Computed values

PBE predicts that the (110) face of Cr2Nb2CN in P4mm, no. 99 (6.4 Å film) (remark: doubtful) has an E_vac − EF of 3.90 eV.
PBEsol predicts that the (100) face of D022-Ga3Ti (9.5 Å film) has an E_vac − EF of 4.44 eV.
r2SCAN predicts that a (010)-oriented film of TiNi (about 10 Å thick, with Pt for the outermost Ni) has an E_vac − EF of 4.72 eV.
optB88-vdW gives a two-dimensional structure of HfSeTe in P3m1, no. 156 (2 layers) (remark: doubtful) an E_vac − EF of 4.96 eV.
optB88-vdW gives a two-dimensional structure of PtSnNbSe6 (remark: doubtful) an E_vac − EF of 5.01 eV.
r2SCAN predicts that the (10-10) face of Sn3CuAu2 in P-3m1, no. 164 (7.4 Å film) has an E_vac − EF of 4.31 eV.
PBE predicts that the (110) face of CoHfSi in F-43m, no. 216 (6.1 Å film) has an E_vac − EF of 4.03 eV.
r2SCAN gives the (11-20) face of ordered TaAs0.5P0.5 in P-6m2, no. 187 (10.0 Å film) an E_vac − EF of 4.35 eV.